Computed values

compound & method & remark & migration energy of the Re–vacancy pair on Mo sites [eV] \\
\hline
Re bulk diffusion in Mo (bcc) & r²SCAN & this method missed its lab check & 1.68 \\